the aqueous cleavage of the Si-C bond of Si(OH)3-C(SiH3)3 (a cluster model of SiC or SiCO) by acid hydrolysis with H3O⁺, 3 further explicit waters, etchant at 1 mol/L, associative path by r²SCAN-D4/SMD//B3LYP-D4 (remark: this method missed its lab check; a structure keeps a stray imaginary mode; probably too high, as the hydronium must stay beside the bond) => ΔG(INT) vs. separated reactants (adduct, 25 °C) 88.8 kJ mol⁻¹
acidic Si–O hydrolysis (cluster: Si(CH3)2F-OSiH3, model for: low-k SiCOH, etchant: aq. H3O⁺), 3 further explicit waters, etchant at 1 mol/L, associative path by LC-ωPBE-D3(BJ)/SMD//B3LYP-D4 (remark: this method missed its lab check; a structure keeps a stray imaginary mode; probably too high, as the hydronium must stay beside the bond) => ΔG(INT) vs. separated reactants (adduct, 25 °C) 82.8 kJ mol⁻¹, Gibbs free energy of TS2 (Si–O bond cleavage) relative to the separated reactants at 25 °C 84.1 kJ mol⁻¹
the aqueous cleavage of the Si-H bond of SiHF2-H by water, 3 further explicit waters, in pure water, associative path by DLPNO-CCSD(T)/CBS//B3LYP-D4 plus ωB97M-V/SMD solvation (remark: this method missed its lab check; a structure keeps a stray imaginary mode) => ΔG(INT) vs. separated reactants (adduct, 25 °C) 32.7 kJ mol⁻¹
acidic hydrolysis of the SiC or SiCO cluster model Si(OH)F2-CH2SiH3 at its Si–C bond by H3O⁺ in the aqueous phase, 3 further explicit waters, etchant at 1 mol/L, associative path by ωB97M-V/SMD//B3LYP-D4 (remark: this method missed its lab check; a structure keeps a stray imaginary mode; probably too high, as the hydronium must stay beside the bond) => ΔG(INT) vs. separated reactants (adduct, 25 °C) 57.5 kJ mol⁻¹
H3PO4-mediated Si–Ge bond hydrolysis in SiH2(GeH3)–GeH3 (SiGe cluster model) in water, 3 further explicit waters, etchant at 1 mol/L, direct path with no adduct by PBE0-D3(BJ)/SMD//B3LYP-D4 (remark: this method missed its lab check; a structure keeps a stray imaginary mode) => Gibbs free energy of the intermediate (bond cleaved, new group on the central atom) relative to the separated reactants at 25 °C 124.2 kJ mol⁻¹
hydrolytic cleavage of the Si-C bond in aqueous Si(OSiH3)3-CH3 (a cluster representing a low-k OSG dielectric), 3 further explicit waters, in pure water, associative path by ωB97M-V/SMD//B3LYP-D4 (remark: this method missed its lab check; a structure keeps a stray imaginary mode) => ΔG(INT) vs. separated reactants (adduct, 25 °C) 102.6 kJ mol⁻¹
NH3-mediated Ga–As bond hydrolysis in Ga(OH)2(H2O)–AsH2 (GaAs cluster model) in water, 3 further explicit waters, etchant at 1 mol/L, hydrolysis by PBE0-D3(BJ)/SMD//B3LYP-D4 (remark: this method missed its lab check; a structure keeps a stray imaginary mode; includes the metal's uptake of water; the metal may hold too few waters) => ΔG of INT relative to isolated reactants at 25 °C (bond uncleaved, no new non-water ligand on the metal) 35.2 kJ mol⁻¹